Simulation summary

r²SCAN run on orthorhombic Cs2SeS2 (Cmc21, No. 36), -3% uniaxial strain along [001] finished: electron effective mass m* = 0.61 m₀
r²SCAN+D3(BJ) run on monoclinic C7H4NiO2S7 (C2/c, No. 15) (remark: without LO-TO splitting) finished: highest Γ-point phonon frequency = 3137 cm^-1
PET-OMat-S (machine-learned potential) run on rhombohedral RuCo3Ni3 (R3m, No. 160) finished: incompressibility = 188 GPa
r²SCAN run on cubic ScTaMoIr (F-43m, No. 216), on the lattice of TiTaMoIr finished: elastic constant C44 = 95.62 GPa, ν (Hill average) = 0.315, v_L (polycrystal) = 5.418 km s⁻¹, isotropic aggregate V_S = 2.814 km s⁻¹, Debye temperature Θ_D from the average sound velocity = 374.7 K